{"compound": "Mg₃MoN₄ (magnesium molybdenum nitride)", "space_group": "C2/m, monoclinic", "method": "DFT-r2SCAN", "field gradient Vzz (Mo) [×10²¹ V/m²]": 13.2, "field gradient's asymmetry (Mo)": 0.01, "quadrupole coupling size (Mo) [MHz]": 7.01, "highest NQR line (Mo) [MHz]": 2.10}
{"compound": "Y₆GeC₂Se₃", "space_group": "C2/m, monoclinic", "method": "DFT-r2SCAN", "field gradient Vzz (Ge) [×10²¹ V/m²]": 5.23, "field gradient's asymmetry (Ge)": 0.52, "quadrupole coupling size (Ge) [MHz]": 24.8, "highest NQR line (Ge) [MHz]": 4.04, "field gradient Vzz (C) [×10²¹ V/m²]": -0.34, "field gradient's asymmetry (C)": 0.76}